1. ReNi8 (space group I4/mmm): DFT-LDA average DOS within approximately ±0.2 eV of the Fermi level 1.230 states/eV per atom